Calculated properties

Cu2O(100) with 5.6 bridging OH per nm² (a model of copper's native oxide), reaction Ti(NMe2)4 → Ti(NMe2)3* + NMe2* (with further changes of bonds; Ti(NMe2)4 = tetrakis(dimethylamido)titanium), 1.43 nm² cell; HSE06-D3(BJ)//r2SCAN+rVV10 (remark: not checked against measurements; other bonds change too); adsorbed-product state energy with respect to the isolated reactants -2.07 eV
isolated system of one neutral cobalt atom and one neutral ruthenium atom, lowest state identified, negative values mean the ruthenium end is negative; scalar-relativistic r2SCAN; electric dipole moment μ(r = 0.3 Å) -0.73 D; electric dipole moment μ(r = 0.35 Å) 1.26 D; electric dipole moment μ(r = 0.4 Å) 1.48 D; electric dipole moment μ(r = 0.45 Å) 1.58 D; electric dipole moment μ(r = 0.5 Å) 2.37 D; electric dipole moment μ(r = 0.6 Å) 1.34 D
surface reaction Mo(cyclo[C(CH2)CHCHCHCHCH])_ads → Mo_ads + cyclo[C(CH2)CHCHCHCHCH]_ads on Mo(110); r2SCAN+rVV10//rev-vdW-DF2 (remark: this method puts whole depositions too far uphill); ΔE_r (each adsorbed species calculated separately) -0.05 eV
interstitial H in amorphous In-Zn oxide (In:Zn = 1:5), 150-atom sample no. 6; DFT-HSE06 (remark: a learned potential made the glass; not checked against measurements; the RPA puts such levels lower in energy); thermodynamic transition level (+1/-1) below E_C (most favorable site per charge state, only hydride configurations at q = -1) -0.79 eV; energy separation E_C − E_T for the +1/-1 transition between the lowest-energy sites of the two charge states -0.76 eV
C6H6 adsorbed on Rh(111) already carrying 7.9 CO adsorbates per square nanometre, A = 1.01 nm²; rev-vdW-DF2; minimum bond length from adsorbed-species carbon to surface rhodium 2.21 angstrom; maximum C-C bond length within the adsorbate 1.45 angstrom
N(CH3)2 adsorbed on Si-terminated NiSi2(111); rev-vdW-DF2 (remark: this method missed its lab check); ΔE_f (vs. CH4(g), NH3(g), H2(g)) 0.87 eV
amorphous Si3N4 with 4.3 NH2 and 4.3 NH per nm², reaction Si(nBu)(OH)3 → C4H11O3Si* + H* (by O-H scission, opening one of the surface's Si-N bonds; Si(nBu)(OH)3 = butyltrihydroxysilane), 1.16 nm² cell; r2SCAN+rVV10 (remark: crowded by its periodic images; one patch of a glass that a learned potential made; the slab has a lower form); d_TS(H–N) of the bond formed in the reaction 1.02 angstrom; d_TS(O–Si) of the bond formed in the reaction 2.43 angstrom; d_TS(O–H) of the bond cleaved in the reaction 2.13 angstrom; d_TS(N–Si) of the bond cleaved in the reaction 1.90 angstrom; lower bound on the magnitude of the imaginary vibrational frequency at the transition state 131 cm⁻¹; ZPE correction to E_TS (reference: separated reactants) 0.10 eV
gas-phase dissociative electron attachment e⁻ + RuCpMe(CO) → RuMe(CO) + Cp⁻; B2GP-PLYP-D3(BJ)//ωB97X-D3(BJ) (remark: not checked against measurements); thermochemical threshold E_th(0 K) 2.18 eV
gaseous ZrF3(OMe2), name: (dimethyl ether)trifluorozirconium; ωB97M-V//ωB97X-D3(BJ) (remark: not checked against measurements); adiabatic ionisation potential (AIP) 5.73 eV
aqueous-phase complexation reaction Ti(OH)4(H2O)2 + HNO2 ⇌ Ti(NO2)(OH)3(H2O) + 2 H2O, ligand, in any protonation state: nitrite; PBE0-D3(BJ)/SMD//B3LYP-D4 with no outer waters (remark: not checked against measurements, and ωB97M-V/SMD's mean absolute error on binding constants is 8.1 log units); decimal logarithm of the equilibrium constant K at 25 °C 6.5
the reaction Cu(dmap)* + O* → Cu(CH3N(CH3)CH2C(CH3)O)* + OH* on Cu(111), dmap: 1-dimethylamino-2-propoxide; RPBE//rev-vdW-DF2 (remark: this method puts whole depositions too far uphill); ΔE_r (each adsorbed species calculated separately) -0.58 eV
SO2Cl⁻ formation by electron attachment to gas-phase SO2Cl2 with loss of a neutral chlorine atom; ωB97M-V//ωB97X-D3(BJ) (remark: not checked against measurements); thermochemical threshold E_th(0 K) -1.61 eV